Calculated properties

With HSE06, we obtain for hexagonal Ca$_{3}$Au$_{2}$AgIn$_{3}$ (space group P-62m) (remark: doubtful) a DOS near E$_{F}$ (about ±0.2 eV) of 0.429 states/eV per atom.
With SOGGA, we obtain for a neutral interstitial Ar atom (Ar$_\text{i}$) in cubic La$_{3}$Te$_{4}$ (space group I-43d) (28-atom supercell) a DOS near E$_{F}$ (about ±0.4 eV) of 0.650 states/eV per atom.
Calculations on ScPdCu3Ni (space group R3m) with HSE06 yield a calculated energy band gap of 0.00 eV.
Calculations on the (11-20) facet of rhombohedral CaYTeSe (space group R3m) (film thickness 8.4 Å) with r²SCAN yield a DOS near E$_{F}$ (about ±0.2 eV) of 0.592 states/eV per atom.
With LDA, we obtain for orthorhombic MoAl$_{2}$ (space group Cmcm) a DOS near E$_{F}$ (about ±0.2 eV) of 0.305 states/eV per atom.
With revM11, we obtain for ScLaSe3 (space group P21/m) a calculated energy band gap of 6.35 eV.
With PBEsol, we obtain for the (11-20) surface of BaIrGeO6 (space group P312) (5.1 Å film) (remark: not the ground state) a CBM depth below vacuum of 5.36 eV.
With SevenNet-0 (machine-learned potential), we obtain for orthorhombic La$_{2}$NiSb (space group Pnma) a volume per atom of 27.7 Å³ per atom.